First-principles data

HfS2 in R-3m, Gd on Hf's site | r2SCAN+rVV10 with HSE06 band edges (remark: 4f levels left out) | transition level above valence band (0/-1): 0.03 eV | transition level below conduction band (0/-1): 1.75 eV
1T-HfSe<sub>2</sub>, samarium incorporated on the hafnium sublattice | HSE (remark: 4f levels left out) | transition level above valence band (0/-1): 0.01 eV | transition level below conduction band (0/-1): 1.17 eV
monoclinic SbO<sub>2</sub>F in Cc, oxygen self-interstitial | r2SCAN with HSE06 band edges | transition level above valence band (0/-2): 2.54 eV | transition level below conduction band (0/-2): 0.69 eV
CuZn2InSe4 in I-42m, Cu on Zn's site | DD-RSH-CAM | transition level above valence band (+1/0): 0.39 eV | transition level below conduction band (+1/0): 1.61 eV | transition level above valence band (0/-1): 1.11 eV | transition level below conduction band (0/-1): 0.89 eV
trigonal MgGeTeO<sub>6</sub> in P-31c, cobalt incorporated on the magnesium sublattice | r2SCAN with HSE06 band edges | transition level above valence band (+3/+2): 0.02 eV | transition level below conduction band (+3/+2): 4.71 eV
monoclinic ScSr<sub>2</sub>SbO<sub>6</sub>, missing scandium atom | r2SCAN with HSE06 band edges | transition level above valence band (+3/+2): 0.78 eV | transition level below conduction band (+3/+2): 4.93 eV | transition level above valence band (+2/+1): 0.86 eV | transition level below conduction band (+2/+1): 4.85 eV | transition level above valence band (+1/0): 1.18 eV | transition level below conduction band (+1/0): 4.53 eV
chalcopyrite AlCuS<sub>2</sub>, sulfur-on-aluminum antisite | HSE | transition level above valence band (+1/0): 0.48 eV | transition level below conduction band (+1/0): 2.68 eV
ilmenite-type LiNbO3 in R-3, Nb on Li's site | r2SCAN with HSE06 band edges (remark: further charges may be stable) | transition level above valence band (+1/-2): 4.56 eV | transition level below conduction band (+1/-2): 0.94 eV | transition level above valence band (-2/-3): 4.84 eV | transition level below conduction band (-2/-3): 0.65 eV | transition level above valence band (-3/-4): 5.03 eV | transition level below conduction band (-3/-4): 0.46 eV
CuNbO3 in P21/c, interstitial Cu | r2SCAN with HSE06 band edges | transition level above valence band (+1/0): 1.81 eV
orthorhombic ZnSb in Pbca, O on Sb's site | HSE (remark: further charges may be stable) | transition level above valence band (+1/-3): 0.10 eV | transition level below conduction band (+1/-3): 0.52 eV
monoclinic RuSbS in P2<sub>1</sub>/c, hydrogen interstitial | DD-RSH-CAM | transition level above valence band (+1/0): 0.86 eV | transition level below conduction band (+1/0): 0.45 eV | transition level above valence band (0/-1): 0.99 eV | transition level below conduction band (0/-1): 0.32 eV
trigonal Ga<sub>3</sub>Sr<sub>3</sub>SbSi<sub>2</sub>O<sub>14</sub> in P321, missing gallium atom | HSE | transition level above valence band (+2/+1): 1.27 eV | transition level above valence band (+1/-3): 2.43 eV | transition level below conduction band (+1/-3): 3.08 eV